Formula & System & Functional & Remark & Result \\
\hline
α-cristobalite SiO$_{2}$(101) surface with 4.9 single silanol groups/nm² & reaction O-H* + ZrBr4 → O-ZrBr3* + HBr (first ligand exchange), 1.63 nm² cell & transition-state theory on r2SCAN+rVV10 & this method missed its lab check on barriers & log10 of the barrier-crossing rate in s⁻¹ per vacant site from the gas phase at 200 °C and 1 Torr 3.2; log10 of the barrier-crossing rate in s⁻¹ per vacant site from the gas phase at 300 °C and 1 Torr 2.5; log10 of the barrier-crossing rate in s⁻¹ per vacant site from the gas phase at 400 °C and 1 Torr 2.1; log_10 k(100 °C) for barrier crossing by the adsorbed reactant (k in s⁻¹) 3.5; log_10 k(200 °C) for barrier crossing by the adsorbed reactant (k in s⁻¹) 5.5; log_10 k(300 °C) for barrier crossing by the adsorbed reactant (k in s⁻¹) 6.7 \\
hydrogen-passivated Ge(100)-2×1 surface with one hydrogen atom on each dimer atom & etch step (*Ge)2(*GeH)Ge(CH3) + HCl(g) → (*Ge)2GeCl(CH3) + *GeH2 (HCl breaking the Ge-Ge dimer bond), 1.28 nm² cell & transition-state theory on HSE06-D3(BJ)//r2SCAN+rVV10 & r2SCAN+rVV10 missed its lab check on barriers & log₁₀ of the barrier-crossing rate (s⁻¹ per free site) from the gas phase at 25 °C and 1 Torr -16.2; log₁₀ of the barrier-crossing rate (s⁻¹ per free site) from the gas phase at 250 °C and 1 Torr -7.8; log₁₀ of the barrier-crossing rate (s⁻¹ per free site) from the gas phase at 600 °C and 1 Torr -3.3; log10 of the forward rate constant (s⁻¹) at 25 °C, starting from the adsorbed reactant -10.2; log10 of the forward rate constant (s⁻¹) at 250 °C, starting from the adsorbed reactant -0.7 \\